We ran HSE on a Tc dopant on a Ga site in monoclinic InGaZnO4 (space group P2/m, No. 10) (Ga and Zn ordered in rows, charge +1, spin 3/2, about Cs symmetry, nucleus: O with 1 Tc at 1.89 Å and 2 Zn at 2.02 Å, 1.89 Å from the atom with the most spin) and found that its smallest-magnitude principal value of the ¹⁷O hyperfine tensor is -6.75 MHz, its intermediate-magnitude principal value of the ¹⁷O hyperfine tensor is 8.96 MHz, its ¹⁷O A-tensor eigenvalue of largest magnitude is -10.4 MHz and its core-polarization contribution to the ¹⁷O isotropic hyperfine coupling constant is 4.89 MHz. We ran HSE on a Ni_Zr center in monoclinic ZrO2 (space group P21/c, no. 14) (charge -1, spin 1/2, about C1 symmetry, nucleus: O with 1 Ni at 1.86 Å and 2 Zr at 2.07 to 2.08 Å, 1.86 Å from the atom with the most spin) and found that its smallest-magnitude principal value of the ¹⁷O hyperfine tensor is 12.3 MHz, its intermediate-magnitude principal value of the ¹⁷O hyperfine tensor is -14.1 MHz, its ¹⁷O A-tensor eigenvalue of largest magnitude is -14.4 MHz and its core-polarization contribution to the ¹⁷O isotropic hyperfine coupling constant is -9.20 MHz.